Calculated properties

DFT (r2SCAN) predicts that the (10-11) facet of Na1 Rh1 Te2 (P-3m1) has a surface energy of 0.52 J/m².
r²SCAN+rVV10 gives the (110) facet of Al2 C1 S1 (I-42d) a surface energy of 1.79 J/m².
DFT (r2SCAN) predicts that the (100) surface of TiCrMn (Amm2) has a surface energy of 2.58 J/m².
DFT (r2SCAN) gives the (20-1) facet of O5 Ru2 (C2/c) a surface energy of 1.09 J/m².
r²SCAN+rVV10 gives the (001) facet of Na1 S3 Tl1 (Cm) (remark: may be polar) a surface energy of 0.30 J/m².
DFT (r2SCAN) gives the (10-1) facet of Au1 Ca2 Si2 (C2/m) a surface energy of 0.91 J/m².
DFT (r2SCAN) predicts that the (101) facet of Fe3 Pt2 (I4/mmm) has a surface energy of 2.30 J/m².
DFT (r2SCAN) predicts that the (0001) facet of Al3 Sb3 Ti10 (P-62m) has a surface energy of 1.59 J/m².
DFT (r2SCAN) predicts that the (121) facet of Ca2 Nb1 O4 (Pbam) (remark: may be polar) has a surface energy of 1.02 J/m².
DFT (r2SCAN) gives the (111) facet of Ba1 O3 Sb1 (Fm-3m) a surface energy of 0.28 J/m².
r²SCAN+rVV10 gives the (112) facet of Ag1 Ga1 O8 Se2 (C2/m) a surface energy of 0.50 J/m².
DFT (r2SCAN) gives the (001) facet of tetragonal Nb<sub>5</sub>Ge<sub>3</sub> a surface energy of 1.96 J/m².
DFT (r2SCAN) gives the (010) facet of Ba1 Ga4 Se7 (Pc) a surface energy of 0.45 J/m².
DFT (r2SCAN) predicts that the (01-15) surface of MgZnTi2O6 (R3) has a surface energy of 1.23 J/m².
DFT (r2SCAN) predicts that the (110) facet of O15 Pt2 V8 (C2/c) has a surface energy of 0.78 J/m².
DFT (r2SCAN) predicts that the (10-12) facet of Ni1 Os3 Y2 (P6<sub>3</sub>/mmc) (spin-restricted) has a surface energy of 2.07 J/m².
DFT (r2SCAN) predicts that the (112) facet of stannite Cu<sub>2</sub>MnGeTe<sub>4</sub> (remark: may be polar) has a surface energy of 0.37 J/m².
r²SCAN+rVV10 predicts that the (10-1) facet of Sr<sub>2</sub>P<sub>4</sub>O<sub>12</sub>·6H<sub>2</sub>O (P-1) has a surface energy of 0.43 J/m².
DFT (r2SCAN) gives the (100) facet of spinel HgCr<sub>2</sub>S<sub>4</sub> a surface energy of 0.72 J/m².
DFT (r2SCAN) gives the (112) facet of Ir1 Si1 Ti1 (Pnma) a surface energy of 2.20 J/m².
DFT (r2SCAN) predicts that the (102) facet of L10 FePt has a surface energy of 2.23 J/m².
r²SCAN+rVV10 predicts that the (30-31) facet of I3 Mg1 Rb1 (P6<sub>3</sub>/mmc) has a surface energy of 0.17 J/m².
DFT (r2SCAN) gives the (211) facet of Mg3 Ru2 (P4<sub>1</sub>32) a surface energy of 1.53 J/m².
DFT (r2SCAN) gives the (11-23) surface of MnCo3Si4 (R3) a surface energy of 1.94 J/m².